With transition-state theory on RPBE with r²SCAN+rVV10's prefactor, we obtain for an isolated Cu adatom on Mo(110) with a 0.5 ML (2×1) overlayer of O occupying threefold hollow sites (remark: the same calculation in r2SCAN+rVV10 missed its lab check on barriers) an adatom hop rate per path along the easy diffusion direction at 25 °C of 7.6e+07 s⁻¹, an adatom hop rate per path along the easy diffusion direction at 100 °C of 5.9e+08 s⁻¹, an adatom hop rate per path along the easy diffusion direction at 250 °C of 6.1e+09 s⁻¹ and an adatom hop rate per path along the easy diffusion direction at 400 °C of 2.2e+10 s⁻¹.
Calculations on a single Ag adatom on Cu(111) with transition-state theory on PBEsol with r²SCAN+rVV10's prefactor (remark: the same calculation in r2SCAN+rVV10 missed its lab check on barriers; only a scale, as the barrier is under 3 kT) yield an adatom hop rate per path along the easy diffusion direction at 25 °C of 2.2e+11 s⁻¹, an adatom hop rate per path along the easy diffusion direction at 100 °C of 3.1e+11 s⁻¹, an adatom hop rate per path along the easy diffusion direction at 250 °C of 4.6e+11 s⁻¹ and an adatom hop rate per path along the easy diffusion direction at 400 °C of 5.8e+11 s⁻¹.
With transition-state theory on r²SCAN+rVV10 with PBEsol's prefactor, we obtain for an isolated Co adatom on a pseudomorphic Ni monolayer on Ru(0001) (remark: not checked against measurements; it's partly embedded in the top layer; the added element's arrangement is assumed) an adatom hop rate per path along the easy diffusion direction at 25 °C of 1.6e+09 s⁻¹, an adatom hop rate per path along the easy diffusion direction at 100 °C of 8e+09 s⁻¹, an adatom hop rate per path along the easy diffusion direction at 250 °C of 5e+10 s⁻¹ and an adatom hop rate per path along the easy diffusion direction at 400 °C of 1.4e+11 s⁻¹.
Calculations on an isolated Rh adatom on W(110) with a 0.5 ML (2×1) overlayer of O occupying threefold hollow sites with transition-state theory on RPBE with r²SCAN+rVV10's prefactor (remark: the same calculation in r2SCAN+rVV10 missed its lab check on barriers; the adatom is metastable, as it's lower once it enters or rearranges the surface) yield an adatom hop rate per path along the easy diffusion direction at 25 °C of 0.0015 s⁻¹, an adatom hop rate per path along the easy diffusion direction at 100 °C of 1.7 s⁻¹, an adatom hop rate per path along the easy diffusion direction at 250 °C of 5400 s⁻¹ and an adatom hop rate per path along the easy diffusion direction at 400 °C of 460000 s⁻¹.
Calculations on a single Cu adatom on Ir(111) under 1.5% of biaxial tension with transition-state theory on r²SCAN+rVV10 (remark: not checked against measurements; the program warned about an electronic state) yield an adatom hop rate per path along the easy diffusion direction at 25 °C of 3.3e+09 s⁻¹, an adatom hop rate per path along the easy diffusion direction at 100 °C of 1.2e+10 s⁻¹ and an adatom hop rate per path along the easy diffusion direction at 250 °C of 5.5e+10 s⁻¹.
With transition-state theory on r²SCAN+rVV10 with RPBE's prefactor, we obtain for a single Pt adatom on the Co(0001) surface (remark: this method missed its lab check on barriers) an adatom hop rate per path along the easy diffusion direction at 25 °C of 4.7e+10 s⁻¹.
With transition-state theory on RPBE with r²SCAN+rVV10's prefactor, we obtain for a single C adatom on clean TiN(100) (remark: the same calculation in r2SCAN+rVV10 missed its lab check on barriers) an adatom hop rate per path along the easy diffusion direction at 25 °C of 2.9e-10 s⁻¹, an adatom hop rate per path along the easy diffusion direction at 100 °C of 8.2e-06 s⁻¹, an adatom hop rate per path along the easy diffusion direction at 250 °C of 0.98 s⁻¹ and an adatom hop rate per path along the easy diffusion direction at 400 °C of 650 s⁻¹.
Calculations on an adsorbed Si monomer on clean NiSi(010) (Miller indices referred to the Pnma cell with shortest edge b) with transition-state theory on r²SCAN+rVV10 (remark: this method missed its lab check on barriers; the thin slab distorts; the surface is metastable, as it has a lower form) yield an adatom hop rate per path along the easy diffusion direction at 25 °C of 1.2e-05 s⁻¹, an adatom hop rate per path along the easy diffusion direction at 100 °C of 0.044 s⁻¹, an adatom hop rate per path along the easy diffusion direction at 250 °C of 510 s⁻¹ and an adatom hop rate per path along the easy diffusion direction at 400 °C of 91000 s⁻¹.
Calculations on a single Cu atom adsorbed on monolayer 1T-SnS2 with transition-state theory on r²SCAN+rVV10 (remark: this method missed its lab check on barriers; may depend on the cell and k-mesh) yield an adatom hop rate per path along the easy diffusion direction at 25 °C of 54 s⁻¹, an adatom hop rate per path along the easy diffusion direction at 100 °C of 9300 s⁻¹, an adatom hop rate per path along the easy diffusion direction at 250 °C of 3.3e+06 s⁻¹ and an adatom hop rate per path along the easy diffusion direction at 400 °C of 8.6e+07 s⁻¹.
With transition-state theory on HSE06//r²SCAN+rVV10 with r²SCAN+rVV10's prefactor, we obtain for a single Cr adatom on one-layer MoS2 (remark: the same calculation in r2SCAN+rVV10 missed its lab check on barriers) an adatom hop rate per path along the easy diffusion direction at 25 °C of 4.4e+09 s⁻¹, an adatom hop rate per path along the easy diffusion direction at 100 °C of 1.8e+10 s⁻¹, an adatom hop rate per path along the easy diffusion direction at 250 °C of 8.6e+10 s⁻¹ and an adatom hop rate per path along the easy diffusion direction at 400 °C of 2.1e+11 s⁻¹.
With transition-state theory on RPBE with PBEsol's prefactor, we obtain for a single H adatom on the Rh(111) surface (remark: the same calculation in r2SCAN+rVV10 missed its lab check on barriers; only a scale, as the barrier is under 3 kT) an adatom hop rate per path along the easy diffusion direction at 250 °C of 1.5e+12 s⁻¹ and an adatom hop rate per path along the easy diffusion direction at 400 °C of 2.5e+12 s⁻¹.
Calculations on a single Mn adatom on clean AlN(10-10) with transition-state theory on rev-vdW-DF2 with r²SCAN+rVV10's prefactor (remark: the same calculation in r2SCAN+rVV10 missed its lab check on barriers; the search for paths was incomplete; a saddle lies slightly off the traced path) yield an adatom hop rate per path along the easy diffusion direction at 25 °C of 6.8e+06 s⁻¹, an adatom hop rate per path along the easy diffusion direction at 100 °C of 9e+07 s⁻¹, an adatom hop rate per path along the easy diffusion direction at 250 °C of 1.7e+09 s⁻¹ and an adatom hop rate per path along the easy diffusion direction at 400 °C of 8.8e+09 s⁻¹.